First-principles data

monoclinic AgAlP2Se6 in C2
functional: r²SCAN and r²SCAN+rVV10
remark: signs depend on the cell's orientation
ionic Pockels tensor component r12^ion: 0.29 pm/V
ionic Pockels tensor component r61^ion: 0.30 pm/V
ionic Pockels tensor component r22^ion: -0.19 pm/V
ionic Pockels tensor component r32^ion: 0.33 pm/V
ionic Pockels tensor component r43^ion: 0.04 pm/V
ionic Pockels tensor component r41^ion: 0.14 pm/V

orthorhombic Sr2MgSnO5 in Cmc2_1
functional: r²SCAN
remark: signs depend on the cell's orientation
ionic Pockels tensor component r33^ion: 2.34 pm/V
ionic Pockels tensor component r13^ion: 1.03 pm/V
ionic Pockels tensor component r42^ion: -0.16 pm/V
ionic Pockels tensor component r51^ion: 0.00 pm/V
ionic Pockels tensor component r23^ion: 0.72 pm/V

AsPO5 in P212121
functional: r²SCAN
remark: signs depend on the cell's orientation
ionic Pockels tensor component r63^ion: -0.26 pm/V
ionic Pockels tensor component r52^ion: 0.34 pm/V
ionic Pockels tensor component r41^ion: 0.21 pm/V

Al2BiAs in I-42d
functional: r²SCAN and r²SCAN+rVV10
remark: signs depend on the cell's orientation
ionic Pockels tensor component r41^ion: -0.71 pm/V
ionic Pockels tensor component r63^ion: -0.86 pm/V